Calculated properties

A (001) slab of AgZn2InSe4 (space group I-42m) was studied in r2SCAN+rVV10, where its surface formation energy equals 0.59 J m⁻².
A (11-1) slab of Sc5Se2 (space group C2/c) was studied in DFT-r2SCAN, where its surface formation energy equals 1.02 J m⁻².
A (110) slab of Be2SnGeP4 (space group I-4) was studied in DFT-r2SCAN, where its surface formation energy equals 1.04 J m⁻².
A (321) slab of KAg9Al2 (space group I41/amd) was studied in DFT-r2SCAN, where its surface formation energy equals 0.82 J m⁻².
Within DFT-r2SCAN, a (101) slab of orthorhombic dimanganese boride is found to have a surface formation energy of 2.57 J m⁻².
Within r2SCAN+rVV10, a (010) slab of chlorotrifluorosilane (space group Cmc21) (a different cut) is found to have a surface formation energy of 0.19 J m⁻².
A (20-23) slab of ScAuGe (space group P63mc) was studied in DFT-r2SCAN, where its surface formation energy equals 1.35 J m⁻².
Within DFT-r2SCAN, a (10-11) slab of GdNi3 (space group R-3m) is found to have a surface formation energy of 1.78 J m⁻².
Within DFT-r2SCAN, a (041) slab of Zr2CuGe4 (space group Cmcm) is found to have a surface formation energy of 1.45 J m⁻².
Within DFT-r2SCAN, a (10-11) slab of Hf2Mn3Ge (space group P63/mmc) is found to have a surface formation energy of 2.07 J m⁻².
The (331) surface of Fe2MoAl (space group Fm-3m) was studied in DFT-r2SCAN, where its surface formation energy equals 2.51 J m⁻².
A (001) slab of tetraarsenic pentasulfide (space group P21/m) was studied in r2SCAN+rVV10, where its surface formation energy equals 0.19 J m⁻².
Within DFT-r2SCAN, a (212) slab of RuIn3 (space group P42/mnm) (remark: may be polar) is found to have a surface formation energy of 1.17 J m⁻².
The (201) surface of Nb3GaSi (space group Cmmm) was studied in DFT-r2SCAN, where its surface formation energy equals 2.47 J m⁻².
A (11-23) slab of 15R-zinc sulfide was studied in r2SCAN+rVV10, where its surface formation energy equals 0.82 J m⁻².
A (001) slab of BaMg2S3 (space group Immm) was studied in DFT-r2SCAN, where its surface formation energy equals 0.59 J m⁻².
Within DFT-r2SCAN, a (110) slab of ScCoGe3 (space group Cmmm) (non-spin-polarized) is found to have a surface formation energy of 1.26 J m⁻².
Within DFT-r2SCAN, a (301) slab of LiHgAsO4 (space group I-4) is found to have a surface formation energy of 0.40 J m⁻².
The (112) surface of TaCo4Be3 (space group P4/mmm) (no spin) was studied in DFT-r2SCAN, where its surface formation energy equals 2.97 J m⁻².
The (10-13) surface of Ba2Mg(CO3)3 (space group P31c) was studied in DFT-r2SCAN (remark: perhaps lowered by a distortion), where its surface formation energy equals 0.73 J m⁻².
The (001) surface of SrMg3GeN4 (space group Cm) was studied in DFT-r2SCAN (remark: may be polar), where its surface formation energy equals 1.39 J m⁻².
A (111) slab of Gd2CdSe4 (space group Fd-3m) was studied in r2SCAN+rVV10, where its surface formation energy equals 0.71 J m⁻².
A (21-31) slab of CaRh3B2 (space group P6/mmm) was studied in DFT-r2SCAN, where its surface formation energy equals 1.97 J m⁻².
A (210) slab of Hf5Te4 (space group I4/m) was studied in r2SCAN+rVV10, where its surface formation energy equals 0.92 J m⁻².
Within r2SCAN+U, a (011) slab of TbRhO3 (space group Pnma) (remark: may be polar) is found to have a surface formation energy of 2.06 J m⁻².
Within DFT-r2SCAN, a (001) slab of V5Mn4Os (space group P4/mmm) is found to have a surface formation energy of 2.26 J m⁻².
Within DFT-PBEsol, a (21-31) slab of Lu3AlO6 (space group R-3) (remark: may be polar) is found to have a surface formation energy of 1.38 J m⁻².
The (210) surface of Ba4GdCu3O9 (space group Pm-3n) was studied in DFT-r2SCAN, where its surface formation energy equals 1.11 J m⁻².
Within DFT-r2SCAN, a (110) slab of Tl-1201 (TlSr2CuO5) is found to have a surface formation energy of 0.83 J m⁻².
A (10-12) slab of Mg2MnF6 (space group P-31m) was studied in r2SCAN+U, where its surface formation energy equals 0.76 J m⁻².
A (10-17) slab of lithium nitrate (space group R-3c) was studied in DFT-r2SCAN, where its surface formation energy equals 0.27 J m⁻².
Within DFT-r2SCAN, a (11-21) slab of ScCuSi (space group P-62m) is found to have a surface formation energy of 1.61 J m⁻².